DFT results

formula & symmetry & system & theory & remark & surface energy [J/m2] \\
\hline
Ta5NbMo6 & Immm & (001) surface, 20.3 Å film & HSE12s & doubtful: it includes the strain energy of another functional's geometry & 3.0 \\
Nb₂Te₃(010) surface & P2₁/m, #11 & 7.2 Å thick layer & PET-OMAD-S (machine-learned potential) & - & 0.8 \\
Pt3AuZn2 & P4/mmm & (110) surface, 8.0 Å film & HSE06 & doubtful: it includes the strain energy of another functional's geometry & 1.6 \\
SnGe₃Se₃Te(112̄0) surface & R3m, #160 & 8.1 Å thick layer & LDA & doubtful: it includes the strain energy of another functional's geometry & 0.4 \\
MgCd₄Se₅(100) surface & I4̄, #82 & 14.4 Å thick layer & HISS & doubtful: it includes the strain energy of another functional's geometry & 0.7 \\
Ga2O3 & Pbcn & (100) surface, 7.4 Å film & PBEsol & - & 1.2 \\
IrPt₃(111) surface & Pm3̄m, #221 & 13.5 Å thick layer & HSEsol & doubtful: it includes the strain energy of another functional's geometry & 2.2 \\
InGa₂P₃(100) surface & C2, #5 & 11.8 Å thick layer & HSE06 & - & 0.8 \\
HgZn₃STe₃(010) surface & Amm2, #38 & 12.7 Å thick layer & r²SCAN+rVV10 & - & 0.5 \\
CrRh3 & Pm-3m & (311) surface, 5.6 Å film & PBEsol & - & 3.0 \\
EuTl₃(111) surface & Pm3̄m, #221 & 8.2 Å thick layer & r2SCAN & - & 0.5 \\
YIrO₄(001) surface & P2₁/c, #14 & 3.6 Å thick layer & SCAN+rVV10 & doubtful: it includes the strain energy of another functional's geometry & 1.3 \\
LaOH & R-3m & (11-20) surface, 6.0 Å film & MACE-MPA-0 (machine-learned potential) & - & 0.9 \\
Pb₂Sn₂SeTe₃(010) surface & C2/m, #12 & 6.7 Å thick layer & r2SCAN & - & 0.5 \\
PbBiO₂F(010) surface & P2₁/m, #11 & 7.7 Å thick layer & PBEsol & - & 0.3 \\
B19 TiPt & Pmma & (110) surface, 5.9 Å film & EAM (force field) & - & 2.0 \\
AgAlS2 & Pna21 & (010) surface, 7.9 Å film & PET-MAD-S 1.6 (machine-learned potential) & - & 0.5 \\
Zr₂MoSi₆(001) surface & C222, #21 & 20.0 Å thick layer & PBEsol & - & 1.8 \\
Ca4Zn3In & I4/mmm & (100) surface, 13.0 Å film & HSE06 & doubtful: it includes the strain energy of another functional's geometry & 0.7 \\
InGaPAs(010) surface & Pmm2, #25 & 14.2 Å thick layer & r2SCAN & - & 0.7 \\
Ag₂SiSe₃(100) surface & Cmc2₁, #36 & 12.0 Å thick layer & r2SCAN & - & 0.1 \\
Pt5Sn & C2/m & (100) surface, 12.5 Å film & r2SCAN & - & 1.8 \\
Mg₄Sn₃(100) surface & Immm, #71 & 4.9 Å thick layer & HSE06 & doubtful: it includes the strain energy of another functional's geometry & 0.6 \\
CaMgIn(100) surface & Pnma, #62 & 7.7 Å thick layer & AM05 & - & 0.9 \\
Ti₅PtZn₂(100) surface & I4/mmm, #139 & 3.8 Å thick layer & MACE-MPA-0 (machine-learned potential) & - & 1.5 \\
MnAl2Ge & Cmcm & (001) surface, 3.9 Å film & HSE06 & doubtful: it includes the strain energy of another functional's geometry & 1.5 \\
Au2Ag & I4/mmm & (001) surface, 6.1 Å film & LDA & doubtful: it includes the strain energy of another functional's geometry & 1.3 \\
La₂FePdO₆(112̄0) surface & R3̄, #148 & 5.6 Å thick layer & PBEsol & not the ground state & 0.6 \\
Ca4YSe5 & I4/mmm & (001) surface, 14.6 Å film & PBEsol & - & 0.4 \\
Ir8Cu & I4/mmm & (100) surface, 16.2 Å film & HISS & doubtful: it includes the strain energy of another functional's geometry & 3.4 \\
Ca₃STe₂(112̄0) surface & P3̄m1, #164 & 6.4 Å thick layer & HSE06 & - & 0.7 \\
Pb₃SnSe₄(100) surface & I4/mmm, #139 & 6.1 Å thick layer & r²SCAN+rVV10 & - & 0.3 \\